First-principles data

DFT-r2SCAN gives Zr2ZnSi (Amm2) a bare Drude plasma energy of 3.86 eV, a smallest principal Drude plasma energy ħω_p of 3.13 eV, a position of the lowest plasmon resonance of 16.62 eV, a solar absorptance at zero transmittance of 50 %, a luminous transmittance of a 10 nm thick film of 30 % and a width of the hyperbolic frequency range of 0.00 eV.

DFT-r2SCAN predicts that CuAlTeSe (I212121) has a bulk modulus of 62 GPa.

DFT-r2SCAN gives ZrPdPt2 (P4/mmm) a plasma energy of 2.54 eV, an rms band velocity at the Fermi level of 5.62 ×10⁵ m/s, a product of resistivity and mean free path of 53.8 ×10⁻¹⁶ Ω m², a ħω_p,min of 2.50 eV, an ωp,max of 2.62 eV and a ρ0λ along the best axis of 47.6 ×10⁻¹⁶ Ω m².

r²SCAN+rVV10 gives Cs3PrHo2S6 (C2/m) (remark: 4f levels left out) an E above hull of 8 meV/atom and a volumetric mass density of 5.02 g/cm^3.